First-principles data

formula, symmetry, case, method, result
In₂Ni₂Au₇, C2/m, keeping the Au₇Ag₂In₂ lattice, LDA, density of states N(E) averaged over approximately E_F ± 0.4 eV 0.793 states/eV per atom; spin polarization near the Fermi level -38.97 %; largest single-site spin moment (m_max) 0.469 μ_B
TiCu₂Cl₆, R3, -, HSE06+D3(BJ), "calculated direct gap E_g,dir 2.066 eV"